Computed values

Crystal & System & Functional & Computed energy band gap [eV] \\
\hline
SnSSe & nanosheet, uniaxial strain of -0.75% in the sheet plane, transverse to the shortest primitive vector & r²SCAN & 1.17 \\